## MoS₂ (moly disulfide), S PKA, 2H polytype, 3-fold Mo-coordinated, 150-atom supercell at 0 K, r2SCAN+rVV10 lattice constants, recoil along [-0.18 -0.82 1 0.12], 50° from the nearest bond direction, impact parameter 0.8 Å to the Mo atom 3.9 Å ahead, single trajectory at a 24.8 eV recoil
HSE06 on r²SCAN geometries results
remark: not checked against measurements
excess energy of the relaxed damaged cell over the undamaged cell: 6.06 eV

## BN (boron nitride), B PKA, hexagonal BN structure, atom with 3 N neighbours, 192 atoms at 0 K, lattice from r2SCAN+rVV10, recoil direction [1 -0.49 -0.51 -0.02] (31° from a bond), passing 0.1 Å from the B atom 2.5 Å along the path, one run with a 67.5 eV recoil
HSE06 on r²SCAN geometries results
remark: not checked against measurements
excess energy of the relaxed damaged cell over the undamaged cell: 14.62 eV

## InGaAs2, recoiling As atom, CuAu-ordered zinc blende structure, bonded to 2 Ga and 2 In, 144-atom cell at 0 K, kicked about 3° off [1-1-1], 66° from pointing at a bonded neighbour, on a line that passes 2.3 Å from the As atom 3.7 Å ahead, one trajectory after a recoil of 10.9 eV
DFT-r2SCAN results
remark: not checked against measurements
excess energy of the relaxed damaged cell over the undamaged cell: 6.05 eV

## HfO2, recoiling O atom, monoclinic baddeleyite structure, axes a < b < c, β = 99°, bonded to 3 Hf, 192-atom cell at 0 K, kicked about 3° off [-100], 59° from pointing at a bonded neighbour, on a line that passes 1.0 Å from the Hf atom 3.4 Å ahead
r²SCAN molecular dynamics results
remark: not checked against measurements
total formation energy of the relaxed defects left by a recoil of 42.8 eV: 4.87 eV

## InP (indium monophosphide) [F4̄3m, cubic], In PKA, primary knock-on atom with 4 bonds to phosphorus, 0 K simulation cell of 144 atoms, launched roughly 3° off [111] and 3° from head-on toward a bonded neighbor, launch line passing 0.1 Å from the phosphorus atom 2.5 Å ahead
r²SCAN molecular dynamics results
remark: not checked against measurements
total formation energy of the relaxed defects left by a recoil of 11.9 eV: 7.53 eV

## GaSb (gallium(III) antimonide) [F4̄3m, cubic], Sb PKA, primary knock-on atom with 4 bonds to Ga, given 14.3 eV of kinetic energy along [-0.2 -1 -0.57], 29° from head-on with a bonded neighbor, aimed 1.3 Å wide of the Ga atom 2.3 Å ahead, one 144-atom simulation at 0 K
HSE06 on r²SCAN geometries results
remark: not checked against measurements
excess energy of the relaxed damaged cell over the undamaged cell: 4.66 eV

## InGaZnO₄ (indium gallium zinc oxide), O PKA, layered Ga/Zn-ordered phase, axes b < a < c, first shell 1 Ga and 3 In, N = 182, 0 K, initial velocity along [-0.93 1 -0.13], 51° from the nearest neighbour bond, O atom 3.3 Å along the track at 0.7 Å impact parameter, one trajectory, recoil energy 20.6 eV
PBEsol on r²SCAN geometries results
remark: not checked against measurements
excess energy of the relaxed damaged cell over the undamaged cell: 5.44 eV

## WSe2, recoiling Se atom, 2H polytype, bonded to 3 W, 150-atom cell at 0 K, at r2SCAN+rVV10's lattice, kicked about 3° off [000-1], 128° from pointing at a bonded neighbour, on a line that passes 0.2 Å from the W atom 4.9 Å ahead, one trajectory after a recoil of 46.9 eV
HSE06 on r²SCAN geometries results
remark: not checked against measurements; run without spin, though a magnetic state lies lower
excess energy of the relaxed damaged cell over the undamaged cell: 8.94 eV

## Si₂N₂O (disilicon dinitride oxide), Si PKA, sinoite, lattice a > b > c, PKA coordinated by 3 N + 1 O, 200 atoms, T = 0 K, launched ≈3° off [001], 12° off the direction to a bonded neighbour, its line missing the Si atom 4.8 Å ahead by 0.2 Å, E_PKA = 22.6 eV, one trajectory
PBEsol on r²SCAN geometries results
remark: not checked against measurements
excess energy of the relaxed damaged cell over the undamaged cell: 8.12 eV

## GaP [F-43m], recoiling P atom, bonded to 4 Ga, 144-atom cell at 0 K, kicked about 3° off [110], 33° from pointing at a bonded neighbour, on a line that passes 0.2 Å from the P atom 3.9 Å ahead, one trajectory after a recoil of 15.7 eV
HSE06 on r²SCAN geometries results
remark: not checked against measurements
excess energy of the relaxed damaged cell over the undamaged cell: 4.34 eV